Computed values

At the rMS-RPBEl level, Pt4Sn [Imma] shows a density of states within about 0.2 eV of the Fermi level of 0.607 states/eV per atom.
At the HSEsol level, EuHgPb(10-10) surface [P63mc] (8.6 Å thin film) shows a density of states within about 0.2 eV of the Fermi level of 0.430 states/eV per atom, a spin polarisation near the Fermi level of 40.49 % and a largest spin moment on one atom of 7.026 μB.
At the DFT-PBEsol level, CuNiSc [I4mm] shows a density of states within about 0.2 eV of the Fermi level of 0.737 states/eV per atom, a mean Fermi velocity of 3.286 10⁵ m/s, a shear modulus (Hill average) of 33.04 GPa, a Young's modulus (Hill average) of 91.18 GPa, an elastic constant C11 of 141.5 GPa and an elastic constant C12 of 131.5 GPa.
At the HISS+SOC level, the (110) surface of PdAu2Sn2Sb2 [C2/m] (7.9 Å film) shows a density of states within about 0.2 eV of the Fermi level of 0.259 states/eV per atom.
According to DFT-HSE06, MoPdV2(110) surface [P4/mmm] (6.5 Å thin film) has a density of states within about 0.2 eV of the Fermi level of 0.583 states/eV per atom.
At the DFT-r2SCAN level, Pt3Sn4(110) surface [C2/m] (8.0 Å thin film) shows a density of states within about 0.2 eV of the Fermi level of 0.492 states/eV per atom.
According to optB88-vdW, AsAuSn(11-20) surface [P3m1] (7.8 Å thin film) has a density of states within about 0.2 eV of the Fermi level of 0.453 states/eV per atom.
According to MVS, NbScSi(100) surface [P4/nmm] (9.6 Å thin film) has a density of states within about 0.2 eV of the Fermi level of 1.047 states/eV per atom.
According to DFT-r2SCAN, CMn2ScSi2Y [Cm] has a density of states within about 0.2 eV of the Fermi level of 0.483 states/eV per atom, a spin polarisation near the Fermi level of -12.56 % and a largest spin moment on one atom of 1.845 μB.
According to DFT-PBEsol, CrInO2(11-20) surface [R-3m] (9.0 Å thin film) (remark: doubtful) has a density of states within about 0.2 eV of the Fermi level of 0.376 states/eV per atom.
At the DFT-HSE06 level, Ga2InPd8(001) surface [Immm] (6.1 Å thin film) shows a density of states within about 0.2 eV of the Fermi level of 0.293 states/eV per atom.
According to TM, NiSn3 [P63/m] has a density of states within about 0.2 eV of the Fermi level of 0.380 states/eV per atom.
At the r2SCAN+SOC level, the (001) surface of LaZrTe3 [C2/m] (9.4 Å film) shows a density of states within about 0.2 eV of the Fermi level of 0.568 states/eV per atom.
At the DFT-r2SCAN level, hcp gold(11-20) surface (8.6 Å thin film) (remark: doubtful) shows a density of states within about 0.2 eV of the Fermi level of 0.214 states/eV per atom.
According to WC, Ag5Ga4(110) surface [I4/mmm] (21.0 Å thin film) has a density of states within about 0.2 eV of the Fermi level of 0.309 states/eV per atom.
According to DFT-HSE06, Al4CuPdSc2(110) surface [Amm2] (8.8 Å thin film) has a density of states within about 0.2 eV of the Fermi level of 0.397 states/eV per atom.
At the DFT-PBEsol level, AsNiPZr2(11-20) surface [P63/mmc] (3.8 Å thin film) shows a density of states within about 0.2 eV of the Fermi level of 0.923 states/eV per atom.
At the DFT-r2SCAN level, In4LaRu(001) surface [Pmma] (22.2 Å thin film) shows a density of states within about 0.2 eV of the Fermi level of 0.485 states/eV per atom.
At the DFT-r2SCAN level, Au4Si(110) surface [I-42m] (12.0 Å thin film) shows a density of states within about 0.2 eV of the Fermi level of 0.150 states/eV per atom.
At the BLYP level, the (10-11) surface of Ir3Cu2 [R-3m] (9.2 Å film) shows a density of states within about 0.2 eV of the Fermi level of 1.163 states/eV per atom.
At the DFT-HSE06 level, AuSb4Sn5(100) surface [I4/mmm] (8.5 Å thin film) (remark: doubtful) shows a density of states within about 0.2 eV of the Fermi level of 0.337 states/eV per atom.
At the DFT-r2SCAN level, Ga4Pt2Y3(110) surface [C2/m] (7.9 Å thin film) shows a density of states within about 0.2 eV of the Fermi level of 0.565 states/eV per atom.
According to HSE12s, Bi2Ga [I4/mmm] has a density of states within about 0.2 eV of the Fermi level of 0.388 states/eV per atom and a mean Fermi velocity of 12.03 10⁵ m/s.
At the DFT-r2SCAN level, the (11-20) surface of V4GeSiN2 [P-6m2] (7.3 Å film) shows a density of states within about 0.2 eV of the Fermi level of 0.776 states/eV per atom.
At the DFT-HSE06 level, Al4Co3Mn(110) surface [P4/mmm] (4.0 Å thin film) shows a density of states within about 0.2 eV of the Fermi level of 0.180 states/eV per atom and a largest spin moment on one atom of 3.994 μB.
According to HISS, CrNi3Pt(100) surface [C2/m] (12.7 Å thin film) has a density of states within about 0.2 eV of the Fermi level of 0.590 states/eV per atom.
According to DFT-PBEsol, Ag2Ga2MgSr [P-3m1] has a density of states within about 0.2 eV of the Fermi level of 0.411 states/eV per atom, a shear modulus (Hill average) of 29.84 GPa, a Young's modulus (Hill average) of 76.45 GPa, an elastic constant C11 of 124.4 GPa, an elastic constant C12 of 50.21 GPa and an elastic constant C13 of 27.77 GPa.
According to SOGGA, FeNi3(100) surface [P4/nmm] (6.1 Å thin film) has a density of states within about 0.2 eV of the Fermi level of 1.431 states/eV per atom, a spin polarisation near the Fermi level of -75.66 % and a largest spin moment on one atom of 2.891 μB.
According to vdW-DF, a (10-10)-cut slab of NO2Zr8 (approximately 12 Å thick, indexed in the ordered unit cell, with Se on the outermost O sites) has a density of states within about 0.2 eV of the Fermi level of 0.972 states/eV per atom.
According to DFT-PBEsol, a (110)-cut slab of CaGaScZn (approximately 7 Å thick, with La on the outermost Ca sites) has a density of states within about 0.2 eV of the Fermi level of 0.863 states/eV per atom.
According to DFT-PBEsol, Fe4Pd2Pt3(100) surface [C2/m] (8.0 Å thin film) has a density of states within about 0.2 eV of the Fermi level of 1.043 states/eV per atom and a largest spin moment on one atom of 3.208 μB.
According to DFT-PBEsol, AuBaO2(11-20) surface [P63/mmc] (10.5 Å thin film) (remark: doubtful: a missing or small moment may come from starting with too little spin, or none) has a density of states within about 0.2 eV of the Fermi level of 1.553 states/eV per atom.